formula & symmetry & system & functional & remark & result \\
\hline
InGaZnO$_4$ quenched into the amorphous state at 270 K ps⁻¹ & - & Ga atom (bonded to 4 O; 3.38 Å from the defect) at an O vacancy (charge +2; the missing O was bonded to 1 In and 3 Zn; nearest metals Zn at 1.9 Å, Zn at 2.1 Å, In at 2.6 Å, Zn at 2.9 Å and Ga at 3.3 Å) & r²SCAN & such values missed their lab check; a learned potential made the glass; includes a lasting rearrangement of the glass & ⁷¹Ga quadrupole coupling constant (C_Q) 31.7 MHz; asymmetry η$_Q$ of the quadrupole coupling tensor 0.26 \\
Al1 Mg1 Si1 & Pnma & J ⟂ [1$\bar{1}$0] within the (111) surface plane, single crystal, Fuchs-Sondheimer-type diffuse surfaces with p = 0 & r2SCAN + a Boltzmann size-effect model & not checked against measurements; its bulk resistivity comes from a calculation that missed its lab check & 295 K resistivity of a square nanowire, 5 nm × 5 nm cross-section 38.3 uOhm cm; 295 K resistivity of a square nanowire, 10 nm × 10 nm cross-section 24.5 uOhm cm; 295 K resistivity of a square nanowire, 20 nm × 20 nm cross-section 17.6 uOhm cm \\